DFT results

With LDA, we obtain for PdCoRu2Si8 [#10] an average Pd-site bond length (8 nearest neighbors) of 2.490 angstrom.